## CaNi3Ge2 (P6/mmm, no. 191)
r2SCAN results
width of hyperbolic range: 0.00 eV
mean interband ε2 from 800 to 2500 nm: 30

## PtAuSn2 (Pmmn, no. 59)
r2SCAN results
width of hyperbolic range: 0.00 eV
mean interband ε2 from 800 to 2500 nm: 35

## Y3Pd5 (Cmcm, no. 63)
r2SCAN results
width of hyperbolic range: 0.00 eV
mean interband ε2 from 800 to 2500 nm: 33

## YTe2Se (Cmcm, no. 63)
r2SCAN+rVV10 results
width of hyperbolic range: 2.06 eV
mean interband ε2 from 800 to 2500 nm: 10